[GGA-PBEsol] As3Se2 in R-3m (remark: without LO-TO splitting): maximum zone-center phonon frequency (no LO-TO splitting) = 259 cm⁻¹
[MACE-MPA-0 (machine-learned potential)] Zn₃Hg₂S₃Te₂ in R3m (remark: without LO-TO splitting): maximum zone-center phonon frequency (no LO-TO splitting) = 280 cm⁻¹
[GGA-PBEsol] Fr₂AsCl₅ in I4mm, biaxially strained by +1.5% in the (001) plane (remark: without LO-TO splitting): maximum zone-center phonon frequency (no LO-TO splitting) = 361 cm⁻¹
[CHGNet 0.3.0 (machine-learned potential)] SnPbZnMgS₄ in P2/m, -1.2% uniaxial deformation along [010] (remark: without LO-TO splitting): maximum zone-center phonon frequency (no LO-TO splitting) = 271 cm⁻¹
[GGA-PBEsol] Ba₄As₂HBr in R3̄m (remark: without LO-TO splitting): maximum zone-center phonon frequency (no LO-TO splitting) = 574 cm⁻¹
[GGA-PBEsol] Pb₂PtCaO₆ in Cmmm, at p = 2.5 GPa (remark: without LO-TO splitting): maximum zone-center phonon frequency (no LO-TO splitting) = 617 cm⁻¹
[DFT-LDA] InAl4Sb3As2 in I-4m2 (remark: without LO-TO splitting): maximum zone-center phonon frequency (no LO-TO splitting) = 350 cm⁻¹
[r²SCAN] TiPtPd in P4/nmm (remark: without LO-TO splitting): maximum zone-center phonon frequency (no LO-TO splitting) = 248 cm⁻¹
[GGA-PBEsol] Cd₃Mg₂SSe₄ in R3m, biaxially strained by +0.75% in the (0001) plane (remark: without LO-TO splitting): maximum zone-center phonon frequency (no LO-TO splitting) = 317 cm⁻¹
[r²SCAN] AuPdCa₂ in Fm3̄m, +1% (110) biaxial strain, out-of-plane dimension fixed (remark: without LO-TO splitting): maximum zone-center phonon frequency (no LO-TO splitting) = 209 cm⁻¹
[r²SCAN] ZnLaSi in P6̄m2, +3% (0001) biaxial strain, out-of-plane dimension fixed (remark: without LO-TO splitting): maximum zone-center phonon frequency (no LO-TO splitting) = 276 cm⁻¹
[HSE] Ba₄AsSe₂Br in P2/m, cell parameters taken from Ba₄AsSe₂Cl (remark: without LO-TO splitting): maximum zone-center phonon frequency (no LO-TO splitting) = 144 cm⁻¹
[r2SCAN+D3(BJ)-ATM] YSbO4 in I41/amd (remark: without LO-TO splitting): maximum zone-center phonon frequency (no LO-TO splitting) = 829 cm⁻¹
[HSE] Li2NiO2 in P-3m1 (remark: without LO-TO splitting): maximum zone-center phonon frequency (no LO-TO splitting) = 600 cm⁻¹
[GGA-PBEsol] NbTaAu₂Ag₄S₈ in P4̄m2, -3% (001) biaxial strain, out-of-plane dimension fixed (remark: without LO-TO splitting): maximum zone-center phonon frequency (no LO-TO splitting) = 383 cm⁻¹
[GGA-PBEsol] Pd₅Rh in P4/mmm, biaxially strained by -2% in the (100) plane (remark: without LO-TO splitting): maximum zone-center phonon frequency (no LO-TO splitting) = 244 cm⁻¹